Calculated properties

When the elementary step MoO2Cl2* → MoO2Cl* + Cl* on Zn-covered Mo(110) with 14.3 preadsorbed Zn atoms per nm² (slab area 1.12 × 10⁻¹⁴ cm² per cell) is calculated with harmonic transition-state theory on optB88-vdW//rev-vdW-DF2 (remark: the same calculation in rev-vdW-DF2 missed its lab check on clean surfaces' barriers; may be too fast, as any rise to the separated fragments isn't counted), the log₁₀ of the forward rate constant k_f (s⁻¹) at 200 °C is 11.0, the log₁₀ of the forward rate constant k_f (s⁻¹) at 300 °C is 11.3, the log₁₀ of the forward rate constant k_f (s⁻¹) at 400 °C is 11.5 and the log10 of the fraction of gas-phase collisions with the surface that lead to reaction at 300 °C is 0.0.
We ran harmonic transition-state theory on rev-vdW-DF2 on CHCHC(O)CHCC(ads) → CCHC(O)CHCC(ads) + H(ads) on the Rh(211) surface (remark: this method missed its lab check on barriers) and found that its log₁₀ of the forward rate constant k_f (s⁻¹) at 200 °C is 8.4, its log₁₀ of the forward rate constant k_f (s⁻¹) at 300 °C is 9.2, its log₁₀ of the forward rate constant k_f (s⁻¹) at 400 °C is 9.8 and its log₁₀(k_−1/s⁻¹), reverse step, per site with θ = 1 for each reacting adsorbate, T = 300 °C is 5.8.
We ran harmonic transition-state theory on r2SCAN+rVV10//rev-vdW-DF2 on the reaction Ru(CH2CHCH2)(CH2CCH2)(cod)* → Ru(CH2CHCH2)(cod)* + CH2CCH2* on Ru(0001) (cod: 1,5-cyclooctadiene) (remark: the same calculation in rev-vdW-DF2 missed its lab check on barriers; a bond is so stretched that an adsorbate may be little more than its pieces; the barrier may be far too high, as the path may not begin at the reactant's lowest pose) and found that its log₁₀ of the forward rate constant k_f (s⁻¹) at 200 °C is 6.7, its log₁₀ of the forward rate constant k_f (s⁻¹) at 300 °C is 7.8 and its log₁₀ of the forward rate constant k_f (s⁻¹) at 400 °C is 8.5.